Task: estimate the G₀W₀@r²SCAN result for strontium lead telluride (Sr3PbTe4) (Pm-3m, no. 221) (start: r²SCAN).
Answer: minimum direct band gap Eg (G0W0 on r2SCAN) 2.17 eV and energy difference between the lowest direct and fundamental quasiparticle gaps (G₀W₀, r²SCAN starting point) 0.00 eV

Task: estimate the G₀W₀@r²SCAN result for (NH4)2Rb3Al4TaF22 (P1, no. 1).
Answer: minimum direct band gap Eg (G0W0 on r2SCAN) 8.05 eV and energy difference between the lowest direct and fundamental quasiparticle gaps (G₀W₀, r²SCAN starting point) 0.00 eV

Q: What does G₀W₀@r²SCAN give for magnesium cyanamide (R-3m, no. 166)?
A: The minimum direct band gap Eg (G0W0 on r2SCAN) is 7.17 eV and the energy difference between the lowest direct and fundamental quasiparticle gaps (G₀W₀, r²SCAN starting point) is 0.41 eV.

Q: What does G₀W₀@r²SCAN give for thulium sesquisulfide (P63/mcm, no. 193) (start: r²SCAN) (remark: 4f levels left out)?
A: The minimum direct band gap Eg (G0W0 on r2SCAN) is 2.81 eV and the energy difference between the lowest direct and fundamental quasiparticle gaps (G₀W₀, r²SCAN starting point) is 0.00 eV.

Q: What does G₀W₀@r²SCAN give for cadmium niobium oxide (Cd4Nb2O9) (P-3c1, no. 165) (start: r²SCAN)?
A: The minimum direct band gap Eg (G0W0 on r2SCAN) is 4.03 eV and the energy difference between the lowest direct and fundamental quasiparticle gaps (G₀W₀, r²SCAN starting point) is 0.01 eV.

Q: What does G₀W₀@r²SCAN give for Cu2RhIrRe2S8 (I-42m, no. 121) (start: r²SCAN)?
A: The minimum direct band gap Eg (G0W0 on r2SCAN) is 0.97 eV and the energy difference between the lowest direct and fundamental quasiparticle gaps (G₀W₀, r²SCAN starting point) is 0.12 eV.

Task: estimate the G₀W₀@r²SCAN result for the Cs-Na-In-Bi compound Cs2NaInBi2 (Ibam, no. 72) (start: r²SCAN).
Answer: minimum direct band gap Eg (G0W0 on r2SCAN) 1.01 eV and energy difference between the lowest direct and fundamental quasiparticle gaps (G₀W₀, r²SCAN starting point) 0.07 eV

Q: What does G₀W₀@r²SCAN give for CuSi2N3 (Cmc21, no. 36)?
A: The minimum direct band gap Eg (G0W0 on r2SCAN) is 3.17 eV and the energy difference between the lowest direct and fundamental quasiparticle gaps (G₀W₀, r²SCAN starting point) is 0.20 eV.